r²SCAN gives a (1 0 0) slab of scandium zirconium sulfide (ScZrS) (No. 129) (5.4 Å thick layer) an electronic density of states near the Fermi level (within about 0.2 eV) of 0.745 states/eV per atom. SOGGA gives the V_Ga^0 defect (site 2 of 2) in scandium gallium aluminum nitride (Sc3Ga3Al2N8) (No. 35) (periodic cell with 32 atoms) (remark: doubtful: the moment doesn't fit the electron count, so bands are partly filled on this k-mesh) a net μ_spin per cell of 1.992 Bohr magnetons and a largest on-site spin moment of 0.520 Bohr magnetons. MS1 predicts that a (0 0 1) slab of barium silver vanadium telluride (BaAgVTe3) (No. 11) (9.5 Å thick layer) has a net magnetization of 0.3 μB/atom. GGA-PBEsol predicts that a (001) surface slab of hafnium vanadium oxide (HfVO4) (film thickness ca. 10 Å, Miller indices {110} referred to the underlying tetragonal lattice) has a calculated electronic band gap of 0.0 eV. r²SCAN+SOC predicts that Cu4La2GeSb3 (No. 115) has an electronic density of states near the Fermi level (within about 0.4 eV) of 0.195 states/eV per atom. r²SCAN predicts that a (1 1 0) slab of barium silver antimonide (BaAg3Sb2) (No. 12) (13.2 Å thick layer) has a WF of 3.5 eV. GGA-PBEsol gives the Si_As defect (site 3 of 6) in Al3GaB2As6 (No. 156) (1 out of 24) (remark: doubtful) a net μ_spin per cell of 0.351 Bohr magnetons and a largest on-site spin moment of 0.060 Bohr magnetons. PET-OMat-S (machine-learned potential) gives InHgPSe (No. 160) a V/N of 28 Å³ per atom. HSE gives the Cd_Zn^0 defect (site 1 of 2) in ZnCd2S2Se (No. 8) (pure-element reservoirs, 24-atom supercell) a formation energy E_f of 0.3 eV. GGA-PBEsol gives the Zn_Ga defect in scandium nickel gallium germanide (Sc2Ni4GaGe3) (No. 115) (1 out of 4) an electronic density of states near the Fermi level (within about 0.4 eV) of 0.630 states/eV per atom. GGA-PBEsol gives a (0 0 1) slab of intermetallic Ta2Mo5 (No. 139) (11.1 Å thick layer) an electronic density of states near the Fermi level (within about 0.2 eV) of 1.386 states/eV per atom. SevenNet-0 (machine-learned potential) predicts that a (0 1 0) slab of NaC (disodium acetylide) (No. 71) (10.8 Å thick layer) has a specific surface energy of 0.5 J/m^2. HSE predicts that a (1 0 0) slab of strontium gold silver germanide (SrAu2AgGe) (No. 44) (8.8 Å thick layer) has a WF of 3.7 eV. BEEF-vdW predicts that a (1 1 0) slab of barium scandium gold telluride (BaScAuTe3) (No. 63) (12.5 Å thick layer) (remark: doubtful: it includes the strain energy of another functional's geometry) has a specific surface energy of 0.3 J/m^2. GAM gives a sheet of VPt3S3Se5 (Cm) (2 layers) a largest on-site spin moment of 1.452 Bohr magnetons. PBEsol+D3(BJ) predicts that BaSrGeAs2 (P21) has a heat of formation of -0.9 eV per atom.